When an H atom (neighbours Ga at 1.81 Å (which has 4 O), In at 1.84 Å (4 O); nearest O at 2.31 and 2.39 Å) at interstitial H (charge -1; as H on metal; nearest metals Ga at 1.8 Å, In at 1.8 Å, Zn at 2.5 Å, In at 2.8 Å and Ga at 2.8 Å) in a-InGaZnO (In:Ga:Zn = 4:2:3) is calculated with HSE06 on r²SCAN geometries (remark: such values missed their lab check, which had only other elements; a learned potential made the glass; usually not the lowest form at this charge), the ²H C_Q is 0.067 MHz and the EFG tensor asymmetry is 0.14.
We ran r²SCAN + SOC + Boltzmann transport with a constant relaxation time on TaRuTe₄ (space group Pmn2₁, #31) (r²SCAN geometry, a < b < c setting) (remark: the same calculation in r2SCAN missed its lab check on Hall coefficients for a constant mean free path; without dispersion, so weakly bound layers or chains may lie too far apart; a component's sign depends on the scattering that is assumed; so anisotropic that a polycrystal's value can lie far from the mean) and found that its ordinary RH (B ∥ a, B → 0, 295 K) is 59.7 ×10⁻¹⁰ m³/C, its low-field Hall coefficient R0 for H ∥ b at T = 295 K is 12.8 ×10⁻¹⁰ m³/C, its ordinary Hall coefficient R0 in the low-field limit (T = 295 K, H ∥ c, negative for electrons) is 9.52 ×10⁻¹⁰ m³/C and its directionally averaged low-field Hall coefficient R0 at T = 295 K is 27.4 ×10⁻¹⁰ m³/C.
When a surface Ga atom (bonded to 5 O; 4.3 Å below the adsorbate-free surface's top heavy atom) beside intact adsorbed SiF4 on a-InGaZnO₄ (6.9 OH/nm²) (coverage = 0.86/nm2) is calculated with PBEsol ΔSCF on r²SCAN+rVV10 geometries (remark: its lab check passed, but had no case like this; one small patch, and a learned potential made the glass; the surface is metastable, as it has a lower form; a bond of the surface opens), the Ga 2p3/2 binding energy shift relative to the substrate peak is 0.23 eV.
We ran ωB97M-V/SMD//B3LYP-D4 on the rupture of the Si–N linkage upon OH⁻ attack on Si(NH₂)₂F–NHSiH₃ (a molecular model of silicon nitride) in aqueous media (no further explicit waters, etchant at 1 mol/L, associative path) (remark: this method missed its lab check; with so few waters the separated reactants lie too high, so the etchant seems too reactive; ωB97M-V's Si-N barriers are far below those from measured etch rates) and found that its free energy of activation ΔG_act (25 °C, max. rise from reactants or any prior minimum) is 73.5 kJ mol⁻¹ and its log10 of the Eyring rate constant per bond (s⁻¹) at 25 °C and 1 M etchant is -0.1.
We ran transition-state theory on rev-vdW-DF2//r²SCAN+rVV10 on the reaction Hf(NMe2)4 → HfC8H24N4(H)* (in which the surface's O-H bond parts, with what it took from the surface in brackets; Hf(NMe2)4 = tetrakis(dimethylamido)hafnium) at a full inhibitor layer of methanethiol (bound by MeSH + OH* → CH3S* + H2O; 3.3 per nm²) on a-HfO₂ (6.7 OH/nm²) (A = 1.19 nm², P = 10 Pa) (remark: not checked against measurements; from a constrained structure, not a true saddle; one patch of a glass that a learned potential made; the product can fall back, so it assumes a further step that takes 1 s; with estimated vibrations) and found that its lg(r_net / s⁻¹) per site, competing pathways excluded, T = 150 °C is -4.5, its lg(r_net / s⁻¹) per site, competing pathways excluded, T = 250 °C is -7.6 and its lg(r_net / s⁻¹) per site, competing pathways excluded, T = 350 °C is -9.7.
When a carbon-for-silicon substitution in β-silicon nitride (space group P6₃/m, #176) (charge -1, spin 1/2, about C1 symmetry, nucleus: N with 2 Si at 1.62 to 1.63 Å, 2.43 Å from the atom with the most spin) is calculated with PBEsol on HSE06 geometries (remark: this charge is never the stable one), the isotropic ¹⁴N hfcc is 19.6 MHz, the ¹⁴N anisotropic hyperfine constant b (A∥ = a + 2b) is 1.94 MHz, the ¹⁴N nuclear quadrupole coupling constant is 0.72 MHz and the spin density integrated over the atom's Voronoi cell is 0.048 electrons.
We ran detailed balance with unit sticking on r²SCAN+rVV10//rev-vdW-DF2 on adsorbed MoOBr₂ on Mo(110) (remark: the same calculation in rev-vdW-DF2 missed its lab check on binding energies; some starts fell apart, so it may be short-lived) and found that its log10 of the desorption rate constant in s⁻¹ at 200 °C is -39.8, its log10 of the desorption rate constant in s⁻¹ at 300 °C is -29.7 and its log10 of the desorption rate constant in s⁻¹ at 400 °C is -22.6.
When La–Al co-doped polar o-phase ZrO₂ (Pca2_1) with La on 6.25% and Al on 6.25% of cation sites, compensated by vacancies on 3.12% of O sites (at zero stress, one Zr₂₈La₂Al₂O₆₂ SQS realization, spatially uniform switching, roles of polar and spacer layers exchanged) is calculated with r²SCAN+rVV10 (remark: this method missed its lab check; the polar phase is strongly distorted; includes an atom's hop to another site; real films switch at far lower fields), the homogeneous-switching coercive field from the path's steepest slope, forward is 9.5 MV/cm and the intrinsic coercive field from max. dE/dP along the path, backward switching is 9.9 MV/cm.
We ran rev-vdW-DF2 on Al(C₂H₅)₂Cl* ⟶ Al(C₂H₅)₂* + Cl* at the Al-terminated (110) facet of γ-phase TiAl (remark: a reactant or product has no intact minimum) and found that its Al-Cl bond length in the transition state (breaking bond) is 3.17 Å, its TS imaginary mode frequency with a frozen slab (absolute value) is 50 cm⁻¹, its q_ads(TS), net Bader charge is -1.34 e and its ZPVE correction to the forward barrier height is -0.01 eV.
When the aqueous equilibrium [Pt(NH3)(H2O)3]²⁺ + NH3 ⇌ [Pt(NH3)2(H2O)2]²⁺ + H2O is calculated with PBE0-D3(BJ)/SMD//B3LYP-D4 with 12 explicit outer waters (remark: the same calculation in ωB97M-V/SMD missed its lab check; the method's mean absolute error on like measurements is 2.2 log units), the log stability constant (log₁₀ K) at 25 °C is 11.7.
When Si3H8 adsorbed on methylated amorphous SiO2 (a model of SiOCH), with 2.8 Si-CH3 and 1.4 OH per nm² (1.45 nm² cell) is calculated with transition-state theory on optB88-vdW//r²SCAN+rVV10 (remark: not checked against measurements; one patch of a glass that a learned potential made; the slab may have a lower form), the log10 of the molecular desorption rate constant in s⁻¹ at 150 °C is 9.5, the log10 of the molecular desorption rate constant in s⁻¹ at 250 °C is 10.9, the log10 of the molecular desorption rate constant in s⁻¹ at 350 °C is 11.8 and the log10 of the molecular desorption rate constant in s⁻¹ at 450 °C is 12.5.
We ran DFT-r2SCAN on AlN (wurtzite), Ca content 8.33% and Si content 8.33% of cation sites ((0001) film, biaxial strain ε = -1%, one quasi-random cation arrangement in an Al₄₀Ca₄Si₄N₄₈ cell) (remark: the same calculation in r2SCAN+rVV10 missed its lab check) and found that its high-frequency relative permittivity ε∞ perpendicular to c is 4.31 and its high-frequency relative permittivity ε∞ along c is 4.51.
We ran optB88-vdW//rev-vdW-DF2 on an adlayer of atomic O on N-terminated ε-TaN(10-11) (1.12 nm² cell) (remark: not checked against measurements; the surface itself rearranges; at best metastable in rev-vdW-DF2; may be far too high, as forms that rebuild the surface were set aside) and found that its mean energy of formation per adsorbate from O₂(g) at 21.4 per nm² is -2.42 eV.
When Al₀.₇₅Sc₀.₂₅N (wurtzite), Mg content 2.08% and Hf content 2.08% of cation sites (zero external stress, random alloy modelled by one Al₃₄Sc₁₂HfMgN₄₈ SQS) is calculated with r²SCAN+rVV10 (remark: not checked against measurements), the a is 3.235 Å and the lattice constant c is 5.009 Å.
We ran r²SCAN-D4//ωB97X-D3(BJ) on gaseous Ni(OMe) (name: methoxonickel) (remark: not checked against measurements; a ground state's spin is unsure) and found that its adiabatic EA is 1.19 eV.
We ran HSE06 on r²SCAN+rVV10 geometries on monoclinic HfO₂ of space group P21/c doped with Y at a 3.12% cation-site fraction and F at a 1.56% anion-site fraction (zero external stress, random alloy modelled by one Hf₃₁YO₆₃F SQS) (remark: not checked against measurements) and found that its ΔE_HOMO relative to the polar Pca2_1 phase, aligned at the anions is 0.03 eV and its ΔE_CBM vs polar Pca21 phase (anion alignment) is -0.34 eV.